Simulation summary

Within DFT-HSE06, AgReO2F4 [P-421m] is found to have a calculated Eg^dir of 3.47 eV, a calculated E_gap with SO coupling of 3.20 eV and a calculated direct gap Eg,dir with spin-orbit coupling included of 3.24 eV.
Within DFT-HSE06, Ag2Ta2P6O21 [P6_3/m, no. 176] is found to have a calculated Eg^dir of 3.44 eV, a calculated E_gap with SO coupling of 3.24 eV and a calculated direct gap Eg,dir with spin-orbit coupling included of 3.24 eV.